compound & space group & case & method & remark & formation energy [eV] \\
\hline
Sr$_2$FeAs$_2$O$_6$ & C2/m & O$_{i}^{0}$ defect, 33-atom cell, from the pure elements & DFT-HSE06 & doubtful: it includes the strain energy of another functional's geometry & -1.63 \\
Rh5NiIn6 & P2/m & neutral Ni-on-In antisite (next to 6 In, 2 Ni and 6 Rh), 24-atom cell, from the pure elements & DFT-HSE06 & doubtful: it includes the strain energy of another functional's geometry & 1.60 \\
Cs2Ca2PAs & P4mm & neutral Cs vacancy (next to 4 As, 4 Ca, 4 Cs and 2 P), 48-atom cell, from the pure elements & DFT-HSE06 & doubtful: it includes the strain energy of another functional's geometry & 2.17 \\
1T-HfTe$_2$ & - & V$_{Hf}^{0}$ defect, 27-atom cell, Hf-rich & MACE-MPA-0 (machine-learned potential) & doubtful: it includes the strain energy of another functional's geometry & 4.19 \\
shandite Co$_3$Sn$_2$Se$_2$ & R-3m & Co$_{Se}^{0}$ defect, 28-atom cell, from the pure elements & MACE-MPA-0 (machine-learned potential) & - & 2.30 \\
In$_4$NP$_3$ & Pmm2 & V$_{In}^{0}$ defect (next to 1 N), 32-atom cell, from the pure elements & DFT-r2SCAN & - & 4.69 \\
hafnium zirconium niobium nitride (HfZrNb$_2$N$_4$) & P-6m2 & V$_{N}^{0}$ defect (next to 3 Nb and 3 Zr), 32-atom cell, from the pure elements & SevenNet-0 (machine-learned potential) & - & 2.60 \\
Zr-In-Ga compound Zr$_2$InGa$_2$ & P4/mbm & V$_{Zr}^{0}$ defect, 30-atom cell, from the pure elements & DFT-HSE06 & doubtful: it includes the strain energy of another functional's geometry & 2.53 \\
Mg-Zn-In compound Mg$_4$ZnIn$_5$ & P-1 & V$_{In}^{0}$ defect (next to 4 In, 7 Mg and 1 Zn), 30-atom cell, from the pure elements & DFT (LDA) & doubtful: it includes the strain energy of another functional's geometry & 0.90 \\
Zr$_3$TiC$_2$Sn$_2$ & P3m1 & V$_{Zr}^{0}$ defect (site 2 of 3), 32-atom cell, from the pure elements & optB88-vdW & doubtful: it includes the strain energy of another functional's geometry & 3.93 \\
barium cadmium arsenide (Ba$_2$Cd$_2$As$_3$) & C2/m & V$_{As}^{0}$ defect (8-fold site), 42-atom cell, from the pure elements & r2SCAN+D4 & - & 1.97 \\
Ni-Cu compound Ni$_5$Cu$_3$ & R-3m & Cu$_{Ni}^{0}$ defect (site 2 of 3), 32-atom cell, Ni-rich & SevenNet-0 (machine-learned potential) & - & -0.04 \\
Sc6GeAs2Te3 & P-1 & neutral Ge-on-Sc antisite (next to 3 As and 3 Te), 36-atom cell, from the pure elements & DFT-HSE06 & doubtful: it includes the strain energy of another functional's geometry & 3.10 \\
ZrVSi$_2$O$_7$ & C2 & Zr$_{i}^{0}$ defect, 33-atom cell, from the pure elements & DFT-HSE06 & doubtful: it includes the strain energy of another functional's geometry & 4.69 \\
cadmium mercury sulfide (CdHg$_5$S$_6$) & P1 & Hg$_{S}^{0}$ defect (next to 2 Hg), 24-atom cell, from the pure elements & MACE-MPA-0+D3(BJ) (machine-learned potential) & - & 1.29 \\
Ca6LaTe8 & I4/mmm & neutral Te vacancy (5-fold site), 30-atom cell, from the pure elements & DFT-PBEsol & - & 1.07 \\
Ge$_2$Si$_3$ & I-4m2 & Ge$_{i}^{0}$ defect, 50-atom cell, Si-rich & MACE-MPA-0 (machine-learned potential) & - & 2.85 \\
Zr$_2$SnSiTe$_2$ & P-4m2 & V$_{Sn}^{0}$ defect, 24-atom cell, from the pure elements & DFT-PBEsol & - & 2.13 \\
beryllium mercury telluride (BeHg$_2$Te$_3$) & P3m1 & V$_{Te}^{0}$ defect (site 6 of 6), 36-atom cell, from the pure elements & MACE-MPA-0 (machine-learned potential) & - & 0.59 \\
lanthanum gold silver silicide (La$_2$Au$_3$AgSi$_4$) & P-4m2 & V$_{Si}^{0}$ defect (site 2 of 3), 30-atom cell, from the pure elements & DFT-HSE06 & doubtful: it includes the strain energy of another functional's geometry & 0.12 \\
Ca-Y-Ag compound Ca$_2$YAg & P4mm & V$_{Ag}^{0}$ defect, 32-atom cell, from the pure elements & MS-B86bl & doubtful: it includes the strain energy of another functional's geometry & 1.32 \\
strontium calcium gold silicide (SrCaAuSi$_3$) & Fmmm & V$_{Ca}^{0}$ defect, 24-atom cell, from the pure elements & MS-B86bl & doubtful: it includes the strain energy of another functional's geometry & 3.29 \\
strontium platinum germanide (SrPt$_4$Ge$_2$) & P4$_2$/mnm & V$_{Sr}^{0}$ defect, 28-atom cell, from the pure elements & DFT-r2SCAN & - & 2.90 \\
Mg$_4$SnSiO$_8$ & C2/m & Si$_{Mg}^{0}$ defect (4-fold site), 28-atom cell, from the pure elements & DFT-HSE06 & - & 4.48 \\